First-principles data

transition-state theory on rev-vdW-DF2//r2SCAN+rVV10 run on amorphous Al2O3 with 7.2 OH per nm², Mo(C6H6)2 adsorbed on a full inhibitor layer of aniline (bound by aniline + OH* → C6H6N* + H2O; 4.5 per nm²), 1.11 nm² cell, gas at 10 Pa (remark: not checked against measurements; a structure isn't fully relaxed; one patch of a glass that a learned potential made; the slab has a lower form; with estimated vibrations) finished: log10 of the equilibrium site occupancy (fraction of sites) by the intact molecule at 250 °C, neglecting reactions = -8.6
transition-state theory on ωB97M-V//r2SCAN+rVV10 run on NH2/NH-terminated amorphous Si3N4 (4.3 NH2/nm², 4.3 NH/nm²), bis(acetylacetonato)dioxomolybdenum adsorbed on a full inhibitor layer of acetic acid (bound by AcOH + NH2* → C2H3O2* + NH3; 4.3 per nm²), 1.16 nm² slab cell, gas phase at 10 Pa (remark: not checked against measurements; one patch of a glass that a learned potential made; the slab has a lower form; with estimated vibrations) finished: log10 of the equilibrium site occupancy (fraction of sites) by the intact molecule at 250 °C, neglecting reactions = -4.9
transition-state theory on optB88-vdW//r2SCAN+rVV10 run on a-SiO2 (4.1 OH/nm²), tetrakis(dimethylamido)hafnium adsorbed on a full inhibitor layer of methanesulfonic acid (bound by MeSO3H + OH* → CH3SO3* + H2O; 3.4 per nm²), 1.45 nm² slab cell, gas phase at 10 Pa (remark: not checked against measurements; one patch of a glass that a learned potential made; the adsorbed precursor has a lower state, perhaps behind a barrier; the slab has a lower form; with estimated vibrations) finished: log10 of the equilibrium site occupancy (fraction of sites) by the intact molecule at 250 °C, neglecting reactions = -8.5
transition-state theory on HSE06-D3(BJ)//r2SCAN+rVV10 run on OH-covered Cu2O(100) (5.6 bridging OH per nm²), a model for native Cu oxide, tetrakis(dimethylamido)hafnium adsorbed on a full inhibitor layer of aniline (bound by aniline + OH* → C6H6N* + H2O; 4.2 per nm²), less one molecule per cell,, 1.43 nm² slab cell, gas phase at 10 Pa (remark: not checked against measurements; with estimated vibrations) finished: log10 of the equilibrium site occupancy (fraction of sites) by the intact molecule at 250 °C, neglecting reactions = -6.4
transition-state theory on rev-vdW-DF2//r2SCAN+rVV10 run on bare Ru(0001) surface, tetrakis(ethylmethylamido)hafnium adsorbed, 1.01 nm² slab cell, gas phase at 10 Pa (remark: this method missed its lab check on desorption; crowded by its periodic images) finished: log10 of the equilibrium site occupancy (fraction of sites) by the intact molecule at 250 °C, neglecting reactions = 0.0
transition-state theory on r2SCAN+rVV10 run on bare W(110) surface, bis(ethylbenzene)molybdenum adsorbed on a full inhibitor layer of (dimethylamino)trimethylsilane (bound by SiMe3(NMe2) → SiC5H14N* + ½ H2; 2.0 per nm²), 1.48 nm² slab cell, gas phase at 10 Pa (remark: not checked against measurements; a structure isn't fully relaxed; with estimated vibrations) finished: log10 of the equilibrium site occupancy (fraction of sites) by the intact molecule at 250 °C, neglecting reactions = -8.0
transition-state theory on optB88-vdW//r2SCAN+rVV10 run on clean TiN(100), tricarbonyl(1,3-cyclohexadiene)ruthenium adsorbed on a full inhibitor layer of butanethiol (bound by BuSH → C4H9S* + ½ H2; 5.6 per nm²), 1.78 nm² slab cell, gas phase at 10 Pa (remark: not checked against measurements; its electronic state is in doubt; the reference layer relaxed to a lower form; with estimated vibrations) finished: log10 of the equilibrium site occupancy (fraction of sites) by the intact molecule at 250 °C, neglecting reactions = -9.8
transition-state theory on r2SCAN+rVV10 run on a-HfO2 (6.7 OH/nm²), HfCl4 adsorbed on a full inhibitor layer of butylamine (bound by BuNH2 + OH* → C4H10N* + H2O; 4.2 per nm²), less one molecule per cell,, 1.19 nm² slab cell, gas phase at 10 Pa (remark: not checked against measurements; one patch of a glass that a learned potential made; with estimated vibrations) finished: log10 of the equilibrium site occupancy (fraction of sites) by the intact molecule at 250 °C, neglecting reactions = 0.0